Computed values

Ag2CdSiTeSe3 in Cm by HSE06 hybrid DFT => computed band-gap energy 1.2 eV
tetragonal CdIn2GeN4 in I-42m by evGW0 => computed band-gap energy 1.1 eV